Computed values

Compound; Symmetry; System; Method; Remark; Formation energy [eV]
RbK₂I₃; P3̄m1; neutral Rb-on-K antisite, 24 atoms per supercell, pure elements as reference; r2SCAN+D3(BJ)-ATM; -; 0.0
VRu4Ge3; I4/mmm; neutral V-on-Ru antisite, 32-atom cell, from the pure elements; r2SCAN meta-GGA; doubtful; 0.0
MoCuAl10; P-1; neutral Cu-on-Al antisite (next to 10 Al, 1 Cu and 1 Mo), 36-atom cell, from the pure elements; HSE06 hybrid DFT; doubtful: it includes the strain energy of another functional's geometry; -0.5
In₄P₃Sb; P1; point defect Sb_P⁰ (site 1 of 3), 32-atom simulation cell, with respect to the elemental phases; mBEEF; doubtful: it includes the strain energy of another functional's geometry; 0.3
In₃Al₃PSb₅; P3m1; point defect Sb_In⁰ (next to 4 Sb), 36-atom simulation cell, with respect to the elemental phases; r2SCAN meta-GGA; -; 1.6
Cs3MnCl5; I4/mcm; neutral Cs vacancy (10-fold site), 36-atom cell, from the pure elements; r2SCAN+rVV10; doubtful: it includes the strain energy of another functional's geometry; 5.2
VCoPt₁₄; P4/mmm; point defect Va_Pt⁰ (site 4 of 5), 32-atom simulation cell, with respect to the elemental phases; GGA-PBEsol; -; 1.4
AgPbSeF; P4/nmm; neutral H interstitial, 32-atom cell, from the pure elements; vdW-DF-cx; doubtful: it includes the strain energy of another functional's geometry; 1.4
Si7C3; I-4m2; neutral C vacancy (site 2 of 2), 50-atom cell, C-rich; PET-OMat-S (machine-learned potential); -; 3.4
PdSnS₄; C2/m; point defect S_Sn⁰, 36-atom simulation cell, with respect to the elemental phases; SevenNet-l3i5+D3(BJ) (machine-learned potential); -; 2.6
Rb2Mn3Se4; Ibam; neutral Mn-on-Rb antisite, 36-atom cell, from the pure elements; TM; "not the ground state; doubtful: it includes the strain energy of another functional's geometry"; 2.5
Sr₂Rh₃PdGe₄; P4̄m2; point defect Geᵢ⁰, 30-atom simulation cell, with respect to the elemental phases; GGA-PBEsol; -; 1.7